Relaxed structures from a DFT study of a free-standing (-111) film of 6 cation layers cut from monoclinic (P21/c) ZrO2; with 2 H2O taken up on each face, doped with 1 Ge for Zr per 44 Å² cell

They can include metastable forms, forms that only their symmetry keeps from distorting, and reference structures, such as a clean host or a free molecule. Many lattices were held, and may come from another functional. Learned potentials proposed many of the starting structures, and made any amorphous part.

A film (1 Ge, 8 H, 52 O and 23 Zr atoms), relaxed in r2SCAN+rVV10:
84
Lattice="6.7597 0 0 3.2553 6.5656 0 0 0 35.1" pbc="T T F"
H 1.596 0.922 7.001
H 5.055 0.262 7.129
O 4.869 1.206 7.231
H 3.862 1.275 7.197
O 2.258 1.35 7.552
H 1.785 3.467 7.797
O 8.585 4.342 8.223
O 5.619 3.643 8.795
O 0.215 0.1 8.933
Zr 3.693 4.542 9.336
Zr 5.461 1.602 9.436
O 3.492 2.5 9.521
O 7.324 6.546 9.546
Zr 2.122 0.932 9.612
Zr 7.125 4.554 9.906
O 7.424 2.353 10.227
O 5.204 5.498 10.492
O 2.354 4.71 10.817
O 5.256 1.83 11.478
O 2.405 1.162 11.876
O 6.942 4.301 12.045
Zr 7.191 2.069 12.379
O 0.236 0.041 12.627
Zr 5.44 5.718 12.676
Zr 8.926 5.035 12.84
O 4.126 4.122 12.866
Zr 3.932 2.099 13.06
O 7.422 6.442 13.429
O 1.937 3.029 13.601
O 5.879 2.276 13.963
O 5.245 6.036 14.692
O 9.184 5.28 15.056
O 3.7 1.865 15.216
Zr 7.196 6.211 15.577
Zr 2.195 3.266 15.831
O 7.002 4.179 15.775
O 0.871 1.695 16.048
Zr 5.686 2.598 15.981
Zr 3.926 6.236 16.266
O 4.186 4.009 16.6
O 5.447 0.595 16.778
O 5.882 6.421 17.154
O 2.007 3.572 17.846
O 5.941 2.832 18.232
O 3.703 5.999 18.405
Zr 3.956 3.77 18.74
Zr 5.705 0.834 19.042
O 3.763 1.748 19.008
Zr 2.44 0.159 19.165
O 7.636 5.822 19.195
Zr 7.447 3.8 19.422
O 0.944 1.566 19.797
O 5.458 4.725 19.941
O 2.635 4.035 20.3
O 5.542 1.064 21.074
O 2.693 0.361 21.411
O 7.217 3.544 21.543
Zr 0.726 1.317 21.922
Zr 5.726 4.917 22.192
O 4.393 3.355 22.284
Zr 2.462 4.259 22.322
O 3.803 5.876 22.292
Zr 4.149 1.35 22.629
O 7.732 5.643 22.976
O 2.205 2.303 23.058
O 6.118 1.68 23.536
O 5.602 5.027 24.244
O 3.748 0.938 24.615
O 2.781 4.418 24.556
Zr 7.547 5.458 25.075
O 1.253 0.923 25.337
Ge 6.388 1.788 25.279
Zr 2.681 2.451 25.567
O 7.453 3.299 25.584
Zr 4.204 5.505 25.655
O 5.836 0.1 25.926
O 4.943 2.757 25.968
O 6.11 5.61 26.705
H 5.209 3.182 26.796
O 3.297 4.245 27.109
H 6.141 6.499 27.163
O 2.693 1.574 27.425
H 2.641 4.568 27.733
H 3.206 2.026 28.099

A film (1 Ge, 8 H, 52 O and 23 Zr atoms), relaxed in r2SCAN+rVV10:
84
Lattice="6.7597 0 0 3.2553 6.5656 0 0 0 34.9" pbc="T T F"
H 1.524 0.869 6.999
H 4.987 0.236 7.147
H 3.783 1.238 7.202
O 4.79 1.179 7.241
O 2.184 1.301 7.548
H 8.449 3.482 7.787
O 8.497 4.351 8.222
O 5.535 3.642 8.795
O 0.127 0.094 8.942
Zr 3.607 4.536 9.338
Zr 5.376 1.598 9.438
O 3.404 2.493 9.504
Zr 2.035 0.926 9.613
O 7.244 6.542 9.571
Zr 7.039 4.549 9.912
O 7.339 2.349 10.226
O 5.118 5.492 10.496
O 9.033 4.687 10.823
O 5.167 1.849 11.479
O 2.319 1.166 11.876
O 6.856 4.3 12.051
Zr 7.105 2.07 12.382
O 0.147 0.039 12.607
Zr 5.354 5.72 12.676
Zr 8.84 5.037 12.844
O 4.044 4.126 12.892
Zr 3.845 2.099 13.064
O 7.334 6.446 13.425
O 1.851 3.029 13.606
O 5.797 2.253 13.969
O 5.152 6.075 14.689
O 9.096 5.295 15.054
O 3.611 1.872 15.223
Zr 7.106 6.221 15.579
O 6.908 4.185 15.733
Zr 2.106 3.278 15.831
Zr 5.595 2.613 15.983
O 7.549 1.711 16.09
Zr 3.841 6.243 16.266
O 4.092 4.023 16.592
O 5.36 0.603 16.778
O 5.799 6.389 17.164
O 1.905 3.651 17.84
O 5.848 2.869 18.222
O 3.613 6.017 18.413
Zr 3.863 3.796 18.741
O 3.657 1.765 18.924
Zr 5.613 0.861 19.011
Zr 2.346 0.192 19.174
O 7.553 5.853 19.249
Zr 7.36 3.821 19.427
O 0.839 1.6 19.786
O 5.369 4.743 19.945
O 2.546 3.984 20.318
O 5.412 1.177 21.024
O 2.604 0.419 21.409
O 7.14 3.606 21.586
Zr 7.33 1.344 21.931
Zr 5.637 4.989 22.165
O 3.668 5.896 22.166
O 4.294 3.418 22.32
Zr 2.366 4.311 22.343
Zr 4.104 1.414 22.633
O 7.683 5.756 23.022
O 2.084 2.273 23.131
O 6.009 1.624 23.493
O 5.484 5.296 24.168
O 2.717 4.293 24.566
O 3.802 1.373 24.779
Ge 2.173 2.386 25.091
Zr 7.464 5.418 25.106
O 7.298 3.404 25.193
O 1.066 0.956 25.362
Zr 5.828 1.915 25.554
Zr 4.168 5.414 25.673
O 8.967 6.389 26.073
O 4.784 3.556 26.291
O 6.091 5.867 26.705
O 2.485 2.538 26.888
H 2.889 0.237 26.961
H 3.385 2.934 26.974
H 7.697 2.345 27.581
O 6.718 2.199 27.681
H 6.34 3.063 27.901

A film (1 Ge, 8 H, 52 O and 23 Zr atoms), relaxed in r2SCAN+rVV10:
84
Lattice="6.7597 0 0 3.2553 6.5656 0 0 0 35" pbc="T T F"
H 1.553 0.923 7.023
H 5.016 0.282 7.163
H 3.815 1.288 7.221
O 4.822 1.226 7.258
O 2.214 1.354 7.571
H 8.486 3.517 7.813
O 8.532 4.388 8.245
O 5.568 3.682 8.817
O 0.161 0.135 8.962
Zr 3.641 4.578 9.359
Zr 5.409 1.639 9.459
O 3.438 2.535 9.531
O 4.021 0.017 9.585
Zr 2.069 0.967 9.635
Zr 7.072 4.59 9.932
O 7.373 2.391 10.248
O 5.151 5.533 10.517
O 9.065 4.734 10.843
O 5.202 1.884 11.5
O 2.354 1.205 11.898
O 6.89 4.34 12.071
Zr 7.139 2.11 12.402
O 0.182 0.08 12.635
Zr 5.388 5.759 12.699
O 4.077 4.165 12.907
Zr 8.874 5.077 12.865
Zr 3.88 2.139 13.084
O 7.369 6.485 13.449
O 1.885 3.069 13.626
O 5.831 2.3 13.989
O 5.189 6.105 14.713
O 9.131 5.332 15.076
O 3.647 1.91 15.242
Zr 7.141 6.259 15.602
Zr 2.142 3.316 15.849
O 6.944 4.224 15.768
Zr 5.631 2.648 16.003
O 7.583 1.748 16.098
Zr 3.875 6.283 16.288
O 4.129 4.06 16.613
O 5.394 0.641 16.8
O 5.833 6.442 17.185
O 1.947 3.668 17.861
O 5.883 2.899 18.244
O 3.647 6.05 18.43
Zr 3.899 3.83 18.757
Zr 5.652 0.891 19.047
O 3.698 1.804 18.973
Zr 2.378 0.232 19.197
O 7.584 5.886 19.269
Zr 7.393 3.848 19.44
O 0.876 1.63 19.808
O 5.404 4.779 19.962
O 2.581 4.047 20.334
O 5.465 1.191 21.063
O 2.631 0.469 21.439
O 7.166 3.602 21.574
Zr 7.387 1.396 21.988
Zr 5.675 5.003 22.162
O 3.722 5.933 22.184
Zr 2.394 4.361 22.342
O 4.32 3.44 22.361
Zr 4.137 1.42 22.639
O 7.65 5.72 22.991
O 2.144 2.379 23.186
O 6.049 1.657 23.542
O 5.525 5.17 24.186
O 3.837 1.099 24.724
O 2.695 4.687 24.662
Zr 7.448 5.447 25.183
Zr 2.469 2.538 25.406
O 0.843 0.547 25.464
O 7.346 3.367 25.499
Ge 4.308 5.278 25.475
Zr 5.83 1.698 25.613
O 4.316 3.411 25.974
O 8.497 6.519 26.446
O 5.755 5.509 26.711
H 5.698 6.405 27.101
O 2.315 1.876 27.364
H 7.393 2.126 27.819
O 6.411 2.288 27.777
H 6.312 3.252 27.795
H 3.001 2.158 27.977

A film (1 Ge, 8 H, 52 O and 23 Zr atoms), relaxed in r2SCAN+rVV10:
84
Lattice="6.7597 0 0 3.2553 6.5656 0 0 0 35.1" pbc="T T F"
H 1.542 0.874 6.998
H 5.007 0.234 7.139
H 3.806 1.239 7.195
O 4.813 1.177 7.232
O 2.205 1.304 7.546
H 8.475 3.47 7.788
O 8.521 4.341 8.221
O 5.558 3.635 8.792
O 0.151 0.088 8.935
Zr 3.63 4.531 9.335
Zr 5.399 1.592 9.433
O 3.428 2.487 9.504
Zr 2.059 0.92 9.609
O 7.266 6.536 9.56
Zr 7.062 4.542 9.907
O 7.362 2.343 10.222
O 5.141 5.486 10.492
O 9.055 4.685 10.819
O 5.191 1.839 11.475
O 2.343 1.159 11.873
O 6.879 4.294 12.046
Zr 7.129 2.064 12.377
O 0.171 0.033 12.606
Zr 5.377 5.713 12.673
Zr 8.863 5.031 12.84
O 4.067 4.119 12.886
Zr 3.869 2.093 13.059
O 7.358 6.439 13.423
O 1.874 3.023 13.601
O 5.82 2.251 13.963
O 5.177 6.063 14.687
O 9.121 5.287 15.051
O 3.636 1.865 15.218
Zr 7.13 6.214 15.576
O 6.933 4.179 15.737
Zr 2.131 3.271 15.826
Zr 5.621 2.605 15.977
O 7.572 1.703 16.077
Zr 3.866 6.237 16.263
O 4.118 4.015 16.589
O 5.384 0.596 16.773
O 5.822 6.394 17.159
O 1.933 3.627 17.837
O 5.874 2.857 18.218
O 3.639 6.007 18.408
Zr 3.89 3.786 18.734
O 3.686 1.759 18.94
Zr 5.64 0.849 19.01
Zr 2.372 0.184 19.174
O 7.575 5.84 19.228
Zr 7.385 3.809 19.419
O 0.865 1.589 19.786
O 5.395 4.733 19.941
O 2.569 3.998 20.308
O 5.442 1.133 21.025
O 2.633 0.395 21.416
O 7.168 3.592 21.575
Zr 7.352 1.325 21.942
Zr 5.666 4.97 22.154
O 3.701 5.875 22.203
O 4.319 3.396 22.277
Zr 2.397 4.291 22.328
Zr 4.153 1.405 22.642
O 7.698 5.728 23.037
O 2.12 2.269 23.115
O 6.038 1.604 23.485
O 5.496 5.19 24.179
O 2.758 4.24 24.583
O 3.843 1.413 24.799
Ge 2.217 2.389 25.068
Zr 7.466 5.369 25.096
O 1.108 0.927 25.244
O 7.308 3.379 25.203
Zr 5.889 1.868 25.638
Zr 4.168 5.491 25.64
O 8.999 6.341 26.001
O 4.753 3.571 26.432
O 6.087 5.881 26.662
H 2.903 0.244 26.941
O 2.524 2.474 26.874
H 3.942 3.178 26.859
H 1.641 2.341 27.306
O 6.695 1.897 27.536
H 6.329 2.583 28.102

A film (1 Ge, 8 H, 52 O and 23 Zr atoms), relaxed in r2SCAN+rVV10:
84
Lattice="6.7597 0 0 3.2553 6.5656 0 0 0 35" pbc="T T F"
H 1.496 0.927 7.024
H 4.957 0.277 7.158
H 3.76 1.286 7.22
O 4.766 1.221 7.255
O 2.157 1.357 7.574
H 8.436 3.495 7.818
O 8.479 4.368 8.247
O 5.514 3.667 8.819
O 0.108 0.122 8.961
Zr 3.586 4.564 9.362
Zr 5.355 1.625 9.46
O 3.385 2.522 9.54
O 3.964 0.003 9.575
Zr 2.015 0.953 9.635
Zr 7.019 4.576 9.932
O 7.319 2.376 10.25
O 5.097 5.52 10.518
O 9.009 4.729 10.843
O 5.149 1.858 11.501
O 2.3 1.187 11.898
O 6.836 4.326 12.071
Zr 7.086 2.094 12.402
O 0.13 0.066 12.648
Zr 5.335 5.743 12.7
O 4.022 4.148 12.896
Zr 8.82 5.061 12.866
Zr 3.825 2.124 13.084
O 7.316 6.468 13.454
O 1.831 3.053 13.623
O 5.774 2.298 13.985
O 5.138 6.069 14.718
O 9.08 5.307 15.081
O 3.595 1.893 15.242
Zr 7.089 6.238 15.606
O 6.892 4.207 15.784
Zr 2.087 3.295 15.856
Zr 5.582 2.627 15.999
O 7.526 1.723 16.071
Zr 3.828 6.264 16.29
O 4.079 4.035 16.629
O 5.346 0.623 16.795
O 5.777 6.444 17.187
O 1.886 3.61 17.863
O 5.842 2.856 18.255
O 3.61 6.043 18.444
Zr 3.829 3.78 18.759
Zr 5.616 0.863 19.036
O 3.66 1.766 19.043
Zr 2.346 0.181 19.215
O 7.533 5.849 19.177
Zr 7.322 3.85 19.468
O 0.909 1.638 19.884
O 5.317 4.722 19.983
O 2.492 4.016 20.301
O 5.49 1.121 21.033
O 2.702 0.164 21.472
O 7.033 3.857 21.652
Zr 0.655 1.292 21.979
Ge 5.461 4.884 22.037
O 3.786 5.84 22.106
O 4.353 3.424 22.242
Zr 2.353 4.327 22.307
Zr 4.159 1.338 22.589
O 2.202 2.286 22.979
O 8.009 5.901 23.046
O 6.108 1.733 23.467
O 5.625 5.209 23.89
O 2.717 4.406 24.449
O 3.962 1.111 24.736
Zr 7.578 5.452 24.998
O 1.176 0.925 25.281
Zr 2.528 2.497 25.373
Zr 4.262 5.443 25.419
Zr 5.95 1.857 25.497
O 7.362 3.456 25.461
O 4.462 3.353 26.009
O 9.108 6.352 26.059
O 6.054 5.693 26.59
H 2.795 0.014 27.002
O 2.41 1.975 27.396
O 6.539 2.146 27.73
H 7.538 2.055 27.77
H 6.374 3.092 27.848
H 3.064 2.377 27.976

A film (1 Ge, 8 H, 52 O and 23 Zr atoms), relaxed in r2SCAN+rVV10:
84
Lattice="6.7597 0 0 3.2553 6.5656 0 0 0 34.8" pbc="T T F"
H 1.488 0.978 6.98
H 4.947 0.311 7.113
H 3.755 1.325 7.179
O 4.761 1.256 7.214
O 2.15 1.405 7.532
H 8.437 3.513 7.773
O 8.478 4.389 8.199
O 5.511 3.69 8.773
O 0.106 0.15 8.912
Zr 3.584 4.59 9.313
Zr 5.353 1.649 9.419
O 3.958 0.029 9.522
O 3.383 2.55 9.508
Zr 2.012 0.982 9.591
Zr 7.016 4.602 9.882
O 7.315 2.402 10.211
O 5.094 5.547 10.467
O 9.003 4.768 10.79
O 5.149 1.867 11.462
O 2.295 1.208 11.857
O 6.834 4.348 12.021
Zr 7.079 2.116 12.365
O 0.128 0.09 12.627
Zr 5.332 5.763 12.648
O 4.012 4.166 12.818
Zr 8.819 5.075 12.816
Zr 3.821 2.149 13.043
O 7.317 6.487 13.408
O 1.826 3.075 13.587
O 5.767 2.348 13.946
O 5.143 6.037 14.668
O 9.077 5.307 15.036
O 3.588 1.909 15.191
Zr 7.092 6.248 15.544
Zr 2.089 3.3 15.838
O 6.907 4.224 15.809
O 7.518 1.733 16.022
Zr 5.571 2.648 15.971
Zr 3.817 6.267 16.232
O 4.071 4.038 16.605
O 5.337 0.64 16.738
O 5.77 6.504 17.105
O 1.93 3.564 17.879
O 5.812 2.868 18.222
O 3.583 6.004 18.347
Zr 3.828 3.801 18.777
Zr 5.613 0.845 18.979
O 3.669 1.786 19.033
Zr 2.342 0.201 19.101
O 7.532 5.84 19.127
Zr 7.326 3.819 19.419
O 0.857 1.557 19.718
O 5.336 4.811 19.876
O 2.472 4.058 20.458
O 5.453 1.04 20.991
O 2.634 0.405 21.412
O 6.851 3.379 21.364
Zr 7.413 1.376 21.865
Zr 5.723 4.934 22.053
O 3.716 5.862 22.144
O 4.285 3.445 22.27
Ge 2.62 4.378 22.305
Zr 4.148 1.434 22.468
O 7.806 5.404 22.742
O 2.142 2.508 22.922
O 6.064 1.687 23.413
O 5.607 5.235 24.07
O 2.753 4.508 24.336
O 3.912 1.022 24.547
Zr 7.567 5.392 24.912
O 1.147 0.92 25.218
Zr 2.519 2.498 25.211
Zr 5.924 1.822 25.428
O 7.375 3.44 25.395
Zr 4.237 5.471 25.511
O 4.426 3.288 25.91
O 9.043 6.358 26.039
O 6.076 5.66 26.622
H 6.123 6.546 27.03
O 2.408 1.962 27.257
H 7.573 2.066 27.647
O 6.568 2.157 27.641
H 3.071 2.374 27.82
H 6.414 3.105 27.76

A film (1 Ge, 8 H, 52 O and 23 Zr atoms), relaxed in r2SCAN+rVV10:
84
Lattice="6.7597 0 0 3.2553 6.5656 0 0 0 34.9" pbc="T T F"
H 1.548 0.967 6.975
H 5.005 0.299 7.099
O 4.822 1.244 7.203
H 3.816 1.315 7.17
O 2.21 1.393 7.528
H 1.743 3.493 7.776
O 8.541 4.37 8.199
O 5.573 3.673 8.771
O 0.17 0.132 8.907
Zr 3.646 4.573 9.313
Zr 5.416 1.632 9.41
O 4.021 0.011 9.511
O 3.446 2.533 9.504
Zr 2.076 0.963 9.586
Zr 7.079 4.586 9.881
O 7.378 2.384 10.204
O 5.158 5.53 10.467
O 9.066 4.751 10.792
O 5.212 1.848 11.453
O 2.359 1.189 11.851
O 6.896 4.331 12.019
Zr 7.145 2.098 12.353
O 0.192 0.073 12.619
Zr 5.395 5.745 12.652
O 4.077 4.149 12.828
Zr 8.88 5.065 12.819
Zr 3.885 2.127 13.034
O 7.376 6.47 13.412
O 1.89 3.058 13.575
O 5.829 2.322 13.932
O 5.202 6.037 14.671
O 9.141 5.295 15.039
O 3.656 1.894 15.19
Zr 7.143 6.232 15.568
Zr 2.148 3.288 15.807
O 6.958 4.202 15.777
Zr 5.643 2.616 15.95
O 7.581 1.714 15.98
Zr 3.892 6.266 16.24
O 4.14 4.029 16.598
O 5.405 0.619 16.749
O 5.831 6.466 17.132
O 1.949 3.528 17.835
O 5.929 2.806 18.208
O 3.663 6.062 18.385
Zr 3.899 3.766 18.704
Zr 5.654 0.83 19.01
O 3.719 1.765 18.97
O 7.595 5.824 19.118
Zr 2.373 0.194 19.186
Zr 7.38 3.808 19.406
O 5.385 4.716 19.881
O 0.91 1.571 20.003
O 2.566 4.087 20.259
O 5.488 1.277 21.03
O 2.91 0.255 21.234
O 7.108 3.63 21.543
Ge 7.168 1.422 21.925
Zr 5.618 5.033 22.106
O 3.739 6.118 22.07
Zr 2.315 4.328 22.244
O 4.208 3.462 22.345
Zr 4.046 1.388 22.507
O 1.969 2.152 22.799
O 7.641 5.734 22.968
O 6.053 1.68 23.404
O 5.439 5.267 24.142
O 2.572 4.429 24.435
O 3.853 1.144 24.653
Zr 7.41 5.441 25.037
O 1.029 0.935 25.403
Zr 5.834 1.851 25.449
Zr 2.393 2.481 25.359
O 7.22 3.455 25.428
Zr 4.084 5.437 25.581
O 4.309 3.341 26.038
O 8.917 6.37 26.088
O 5.938 5.681 26.711
H 5.967 6.551 27.148
O 2.276 2.075 27.396
O 6.377 2.189 27.694
H 7.374 2.134 27.751
H 6.173 3.128 27.8
H 2.954 2.507 27.925

A film (1 Ge, 8 H, 52 O and 23 Zr atoms), relaxed in r2SCAN+rVV10:
84
Lattice="6.7597 0 0 3.2553 6.5656 0 0 0 34.9" pbc="T T F"
H 1.45 1.054 7.009
H 4.91 0.361 7.12
O 4.738 1.307 7.23
H 3.735 1.387 7.198
O 2.115 1.473 7.563
H 8.432 3.512 7.82
O 8.464 4.394 8.237
O 5.494 3.704 8.811
O 0.091 0.173 8.937
Zr 3.565 4.61 9.351
O 3.931 0.046 9.512
Zr 5.332 1.667 9.451
Zr 1.996 1.002 9.613
O 3.363 2.574 9.558
Zr 7.002 4.625 9.91
O 7.298 2.418 10.255
O 5.081 5.572 10.489
O 8.978 4.82 10.823
O 5.125 1.842 11.488
O 2.284 1.199 11.892
O 6.828 4.38 12.059
Zr 7.042 2.102 12.389
O 0.125 0.093 12.74
Zr 5.333 5.771 12.671
O 3.99 4.168 12.764
Zr 8.817 5.067 12.864
Zr 3.779 2.183 13.092
O 7.377 6.53 13.509
O 1.775 3.057 13.615
O 5.704 2.363 13.94
O 5.212 5.992 14.671
O 9.172 5.062 15.115
O 3.486 2.187 15.285
Zr 7.138 6.172 15.591
Ge 1.921 3.207 15.721
O 7.012 4.155 15.729
O 7.574 1.742 15.903
Zr 5.577 2.659 15.951
Zr 3.873 6.225 16.209
O 5.406 0.623 16.624
O 4.46 4.22 16.669
O 2.583 0 17.075
O 2.067 3.538 17.569
O 5.964 2.777 18.158
O 3.674 6.039 18.342
Zr 3.978 3.772 18.61
O 3.767 1.757 18.933
Zr 5.695 0.834 18.965
O 7.627 5.81 19.012
Zr 2.425 0.19 19.082
Zr 7.477 3.79 19.252
O 0.948 1.588 19.719
O 5.488 4.723 19.815
O 2.609 4.035 20.142
O 5.526 1.073 20.966
O 2.704 0.379 21.31
O 7.235 3.55 21.431
Zr 0.71 1.322 21.846
Zr 5.732 4.936 22.039
O 3.777 5.861 22.053
O 4.385 3.364 22.186
Zr 2.45 4.27 22.187
Zr 4.201 1.346 22.525
O 7.714 5.673 22.851
O 2.233 2.266 23.014
O 6.131 1.637 23.418
O 5.547 5.219 24.07
O 2.69 4.469 24.39
O 3.97 1.051 24.66
Zr 7.53 5.411 24.983
O 1.144 0.9 25.334
Zr 2.513 2.476 25.28
O 7.339 3.425 25.384
Zr 5.935 1.804 25.461
Zr 4.203 5.426 25.543
O 4.417 3.3 25.964
O 9.036 6.329 26.09
O 6.062 5.641 26.657
H 6.094 6.522 27.074
O 2.386 2.006 27.333
H 7.542 2.09 27.698
O 6.536 2.168 27.672
H 6.362 3.113 27.785
H 3.048 2.426 27.891

A film (1 Ge, 8 H, 52 O and 23 Zr atoms), relaxed in r2SCAN+rVV10:
84
Lattice="6.7597 0 0 3.2553 6.5656 0 0 0 34.9" pbc="T T F"
H 1.456 1.02 7.021
H 4.911 0.346 7.135
O 4.731 1.291 7.245
H 3.726 1.364 7.214
O 2.121 1.441 7.574
H 8.418 3.524 7.821
O 8.455 4.403 8.242
O 5.487 3.709 8.812
O 6.843 0.172 8.948
Zr 3.56 4.611 9.353
O 3.932 0.049 9.548
Zr 5.329 1.669 9.453
Zr 1.99 1 9.631
O 3.361 2.571 9.556
Zr 6.991 4.624 9.923
O 7.292 2.421 10.252
O 5.071 5.567 10.507
O 8.976 4.797 10.829
O 5.128 1.873 11.5
O 2.276 1.219 11.897
O 6.811 4.369 12.062
Zr 7.06 2.133 12.399
O 0.106 0.109 12.67
Zr 5.307 5.779 12.702
O 3.988 4.18 12.848
Zr 8.798 5.097 12.853
Zr 3.806 2.163 13.077
O 7.293 6.499 13.466
O 1.808 3.093 13.61
O 5.744 2.375 13.978
O 5.109 6.048 14.716
O 9.066 5.309 15.082
O 3.582 1.935 15.239
Zr 7.047 6.238 15.601
Zr 2.084 3.313 15.838
O 6.888 4.221 15.885
O 7.5 1.734 15.973
Zr 5.574 2.625 16.011
Zr 3.777 6.311 16.31
O 4.142 4.09 16.689
O 5.288 0.62 16.79
O 5.711 6.481 17.154
O 1.968 3.555 17.837
O 5.929 2.621 18.309
O 3.492 6.33 18.494
Zr 3.905 3.733 18.765
Ge 5.439 0.782 18.939
O 3.768 1.721 18.927
O 7.59 5.879 19.103
Zr 2.331 0.233 19.159
Zr 7.398 3.788 19.385
O 5.423 4.755 19.811
O 1.212 1.789 19.883
O 2.599 4.132 20.239
O 5.58 1.111 20.784
O 2.723 0.348 21.352
O 7.201 3.612 21.525
Zr 0.728 1.347 21.833
Zr 5.715 4.968 22.121
O 3.777 5.9 22.132
O 4.383 3.386 22.169
Zr 2.441 4.314 22.251
Zr 4.23 1.369 22.465
O 7.727 5.722 22.903
O 2.26 2.285 23.009
O 6.111 1.67 23.372
O 5.553 5.217 24.128
O 2.697 4.49 24.437
O 3.982 1.084 24.642
Zr 7.533 5.447 25.018
O 1.137 0.918 25.305
Zr 2.526 2.485 25.273
Zr 5.934 1.838 25.437
O 7.343 3.446 25.381
Zr 4.197 5.455 25.588
O 4.422 3.317 25.986
O 9.037 6.372 26.112
O 6.06 5.686 26.688
H 2.832 0.007 27.1
O 2.391 1.985 27.323
H 7.537 2.095 27.687
O 6.534 2.18 27.658
H 6.363 3.124 27.777
H 3.057 2.401 27.879

A film (1 Ge, 8 H, 52 O and 23 Zr atoms), relaxed in r2SCAN+rVV10:
84
Lattice="6.7597 0 0 3.2553 6.5656 0 0 0 34.9" pbc="T T F"
H 1.557 1.038 6.981
H 5.014 0.336 7.076
O 4.845 1.281 7.195
H 3.843 1.365 7.168
O 2.222 1.453 7.538
H 1.788 3.46 7.793
O 8.576 4.344 8.208
O 5.605 3.65 8.792
O 0.201 0.137 8.904
Zr 3.667 4.567 9.335
Zr 5.442 1.62 9.418
O 4.034 0.003 9.456
O 3.475 2.528 9.549
Zr 2.107 0.954 9.584
Zr 7.114 4.59 9.877
O 7.408 2.375 10.24
O 5.188 5.53 10.461
O 9.083 4.786 10.789
O 5.232 1.747 11.469
O 2.421 1.122 11.86
O 6.931 4.374 12.021
Zr 7.166 2.06 12.345
O 0.23 0.062 12.652
O 4.103 4.119 12.743
Zr 5.418 5.708 12.662
Zr 8.889 5.059 12.854
Zr 3.89 2.113 13.039
O 1.89 3.021 13.531
O 7.433 6.44 13.653
O 5.834 2.397 13.902
O 5.251 6.156 14.676
O 2.661 5.125 14.89
O 3.621 1.932 15.184
Ge 6.936 6.287 15.557
O 7.006 4.411 15.69
Zr 2.128 3.329 15.77
Zr 5.593 2.645 15.888
O 7.476 1.763 16.012
Zr 3.81 6.253 16.148
O 5.234 0.463 16.462
O 4.157 4.043 16.597
O 5.831 6.494 17.035
O 1.942 3.573 17.792
O 5.867 2.782 18.139
O 3.623 6.045 18.286
Zr 3.887 3.765 18.668
O 3.689 1.746 18.912
Zr 5.616 0.819 18.963
Zr 2.364 0.179 19.057
O 7.553 5.819 19.12
Zr 7.376 3.78 19.334
O 0.865 1.572 19.723
O 5.385 4.726 19.842
O 2.553 4.015 20.228
O 5.448 1.111 20.958
O 2.626 0.392 21.316
O 7.146 3.55 21.487
Zr 7.398 1.325 21.859
Zr 5.648 4.958 22.075
O 3.695 5.872 22.083
Zr 2.372 4.276 22.243
O 4.319 3.377 22.254
Zr 4.127 1.355 22.541
O 7.633 5.688 22.878
O 2.157 2.264 23.043
O 6.058 1.613 23.436
O 5.466 5.253 24.103
O 2.611 4.483 24.43
O 3.894 1.066 24.687
Zr 7.45 5.429 25.016
Zr 2.438 2.486 25.311
O 1.067 0.915 25.38
O 7.256 3.438 25.391
Zr 5.858 1.818 25.48
Zr 4.124 5.442 25.58
O 4.343 3.315 25.989
O 8.957 6.344 26.122
O 5.987 5.649 26.693
H 6.024 6.526 27.116
O 2.306 2.041 27.366
H 7.456 2.122 27.725
O 6.451 2.195 27.692
H 6.27 3.139 27.799
H 2.969 2.464 27.919
